Within DFT-r2SCAN, NiPt2Au (P4/mmm, #123) is found to have a reflectance (λ = 450 nm) of 61 %, a reflectance (λ = 550 nm) of 68 %, a reflectance (λ = 633 nm) of 69 % and a reflectance (λ = 650 nm) of 70 %.

SrSc2Pt3 (P4/mmm, #123) was studied in DFT-r2SCAN, where its reflectance (λ = 450 nm) equals 42 %, its reflectance (λ = 550 nm) equals 55 %, its reflectance (λ = 633 nm) equals 63 % and its reflectance (λ = 650 nm) equals 63 %.

Within DFT-r2SCAN, Ba2Au3Al5 (Ibam, #72) is found to have a reflectance (λ = 450 nm) of 48 %, a reflectance (λ = 550 nm) of 57 %, a reflectance (λ = 633 nm) of 61 % and a reflectance (λ = 650 nm) of 63 %.

La2PdGe (P21/m, #11) was studied in DFT-r2SCAN, where its reflectance (λ = 450 nm) equals 45 %, its reflectance (λ = 550 nm) equals 48 %, its reflectance (λ = 633 nm) equals 49 % and its reflectance (λ = 650 nm) equals 49 %.

Within DFT-r2SCAN, Y2Ni4AsP3 (P-4m2) is found to have a reflectance (λ = 450 nm) of 47 %, a reflectance (λ = 550 nm) of 48 %, a reflectance (λ = 633 nm) of 47 % and a reflectance (λ = 650 nm) of 47 %.

Within DFT-r2SCAN, Y4NiAl (P21/m) is found to have a reflectance (λ = 450 nm) of 50 %, a reflectance (λ = 550 nm) of 53 %, a reflectance (λ = 633 nm) of 53 % and a reflectance (λ = 650 nm) of 53 %.

Hf2TiP2 (P4/mbm, #127) was studied in DFT-r2SCAN, where its reflectance (λ = 450 nm) equals 45 %, its reflectance (λ = 550 nm) equals 47 %, its reflectance (λ = 633 nm) equals 48 % and its reflectance (λ = 650 nm) equals 48 %.

Sr6Zn5Al (Cmmm, #65) was studied in DFT-r2SCAN, where its reflectance (λ = 450 nm) equals 63 %, its reflectance (λ = 550 nm) equals 62 %, its reflectance (λ = 633 nm) equals 61 % and its reflectance (λ = 650 nm) equals 60 %.

Within r²SCAN+rVV10, Ba2SrAlO (P4/mmm, #123) is found to have a reflectance (λ = 450 nm) of 37 %, a reflectance (λ = 550 nm) of 40 %, a reflectance (λ = 633 nm) of 39 % and a reflectance (λ = 650 nm) of 40 %.

Within DFT-r2SCAN, ZrRh6Ga5 (Cmmm, #65) is found to have a reflectance (λ = 450 nm) of 48 %, a reflectance (λ = 550 nm) of 47 %, a reflectance (λ = 633 nm) of 47 % and a reflectance (λ = 650 nm) of 47 %.

Within DFT-r2SCAN, La2IrPt (P21/m) is found to have a reflectance (λ = 450 nm) of 57 %, a reflectance (λ = 550 nm) of 56 %, a reflectance (λ = 633 nm) of 54 % and a reflectance (λ = 650 nm) of 54 %.

VNi3Al2 (P4/mmm) was studied in DFT-r2SCAN, where its reflectance (λ = 450 nm) equals 49 %, its reflectance (λ = 550 nm) equals 46 %, its reflectance (λ = 633 nm) equals 46 % and its reflectance (λ = 650 nm) equals 47 %.

Within DFT-r2SCAN, ordered ZrFeIrGa0.5Al0.5 (P-4m2, #115) is found to have a reflectance (λ = 450 nm) of 43 %, a reflectance (λ = 550 nm) of 41 %, a reflectance (λ = 633 nm) of 40 % and a reflectance (λ = 650 nm) of 40 %.

Mg7Zr (P-6m2, #187) was studied in DFT-r2SCAN, where its reflectance (λ = 450 nm) equals 65 %, its reflectance (λ = 550 nm) equals 63 %, its reflectance (λ = 633 nm) equals 68 % and its reflectance (λ = 650 nm) equals 69 %.

HfZrS (C2/m) was studied in DFT-r2SCAN, where its reflectance (λ = 450 nm) equals 46 %, its reflectance (λ = 550 nm) equals 49 %, its reflectance (λ = 633 nm) equals 48 % and its reflectance (λ = 650 nm) equals 48 %.

Within DFT-r2SCAN, HfZr2Ir2CuAl3 (Amm2, #38) is found to have a reflectance (λ = 450 nm) of 54 %, a reflectance (λ = 550 nm) of 54 %, a reflectance (λ = 633 nm) of 57 % and a reflectance (λ = 650 nm) of 58 %.

PdCu6Ga (P-6m2, #187) was studied in DFT-r2SCAN, where its reflectance (λ = 450 nm) equals 62 %, its reflectance (λ = 550 nm) equals 71 %, its reflectance (λ = 633 nm) equals 73 % and its reflectance (λ = 650 nm) equals 73 %.

YIrIn (P-62m, #189) was studied in DFT-r2SCAN, where its reflectance (λ = 450 nm) equals 52 %, its reflectance (λ = 550 nm) equals 45 %, its reflectance (λ = 633 nm) equals 48 % and its reflectance (λ = 650 nm) equals 51 %.

Within DFT-r2SCAN, La2PtAl6 (P-3m1, #164) is found to have a reflectance (λ = 450 nm) of 54 %, a reflectance (λ = 550 nm) of 58 %, a reflectance (λ = 633 nm) of 59 % and a reflectance (λ = 650 nm) of 60 %.

Within DFT-r2SCAN, Y3Ni8Zn (R3m) is found to have a reflectance (λ = 450 nm) of 50 %, a reflectance (λ = 550 nm) of 57 %, a reflectance (λ = 633 nm) of 60 % and a reflectance (λ = 650 nm) of 60 %.

Within DFT-r2SCAN, BaPtZn4 (Pmma, #51) is found to have a reflectance (λ = 450 nm) of 54 %, a reflectance (λ = 550 nm) of 53 %, a reflectance (λ = 633 nm) of 64 % and a reflectance (λ = 650 nm) of 65 %.

Within DFT-r2SCAN, BaLa4Ag5 (P4/mmm) is found to have a reflectance (λ = 450 nm) of 43 %, a reflectance (λ = 550 nm) of 53 %, a reflectance (λ = 633 nm) of 46 % and a reflectance (λ = 650 nm) of 47 %.

Within DFT-r2SCAN, YSc5Ga6 (Immm, #71) is found to have a reflectance (λ = 450 nm) of 59 %, a reflectance (λ = 550 nm) of 58 %, a reflectance (λ = 633 nm) of 59 % and a reflectance (λ = 650 nm) of 59 %.

Mg2Pd2Al (C2/c, #15) was studied in DFT-r2SCAN, where its reflectance (λ = 450 nm) equals 60 %, its reflectance (λ = 550 nm) equals 68 %, its reflectance (λ = 633 nm) equals 70 % and its reflectance (λ = 650 nm) equals 70 %.

Within r²SCAN+rVV10, In3Bi (P4/mmm) is found to have a reflectance (λ = 450 nm) of 79 %, a reflectance (λ = 550 nm) of 77 %, a reflectance (λ = 633 nm) of 82 % and a reflectance (λ = 650 nm) of 83 %.

Within DFT-r2SCAN, CaCu4Al6 (P-6m2, #187) is found to have a reflectance (λ = 450 nm) of 65 %, a reflectance (λ = 550 nm) of 65 %, a reflectance (λ = 633 nm) of 66 % and a reflectance (λ = 650 nm) of 66 %.

Within DFT-r2SCAN, Ta5Ir4Au (P4/mmm, #123) is found to have a reflectance (λ = 450 nm) of 54 %, a reflectance (λ = 550 nm) of 50 %, a reflectance (λ = 633 nm) of 42 % and a reflectance (λ = 650 nm) of 41 %.

ErAl3 (R-3m, #166) was studied in DFT-r2SCAN, where its reflectance (λ = 450 nm) equals 61 %, its reflectance (λ = 550 nm) equals 61 %, its reflectance (λ = 633 nm) equals 62 % and its reflectance (λ = 650 nm) equals 62 %.

Y2IrAuIn4 (Amm2, #38) was studied in DFT-r2SCAN, where its reflectance (λ = 450 nm) equals 50 %, its reflectance (λ = 550 nm) equals 53 %, its reflectance (λ = 633 nm) equals 56 % and its reflectance (λ = 650 nm) equals 56 %.

Within DFT-r2SCAN, CrCoIr6 (P-6m2, #187) is found to have a reflectance (λ = 450 nm) of 66 %, a reflectance (λ = 550 nm) of 66 %, a reflectance (λ = 633 nm) of 66 % and a reflectance (λ = 650 nm) of 65 %.

CoRuAl2 (P4/mmm) was studied in DFT-r2SCAN, where its reflectance (λ = 450 nm) equals 46 %, its reflectance (λ = 550 nm) equals 50 %, its reflectance (λ = 633 nm) equals 45 % and its reflectance (λ = 650 nm) equals 44 %.

Ca2YCu2Al7 (R-3m, #166) was studied in DFT-r2SCAN, where its reflectance (λ = 450 nm) equals 61 %, its reflectance (λ = 550 nm) equals 58 %, its reflectance (λ = 633 nm) equals 58 % and its reflectance (λ = 650 nm) equals 58 %.